Computed values

[r²SCAN on HSE06 geometries] monoclinic hafnium oxide, Fe_Hf, charge -2, spin 2, about C1 symmetry, nucleus: O with 3 Hf at 2.08 to 2.19 Å and 1 Fe at 2.31 Å, 2.31 Å from the atom with the most spin (remark: in a test radical the isotropic part was over 25% off the all-electron value): Fermi contact hyperfine coupling a_iso of ¹⁷O = -7.59 MHz, electron–nuclear dipolar coupling constant T for ¹⁷O (A∥ = A_iso + 2T) = -1.88 MHz